DFT results

Formula  Symmetry  Method  Remark  Result
PdAu2Zn2  R-3m  PBEsol  doubtful: two programs disagree under PBEsol  refractive index at 193 nm 1.472
tetragonal RuNi$_{2}$Cu$_{2}$Al$_{5}$  P4mm, tetragonal  r2SCAN  -  elastic constant C$_{33}$ 265.3 GPa; elastic constant C$_{44}$ 115.7 GPa; ν$_{H}$ 0.264; polycrystalline longitudinal sound velocity 6.731 km/s; shear sound speed (polycrystalline) 3.813 km/s; θ$_{D}$ from the mean sound velocity 543.2 K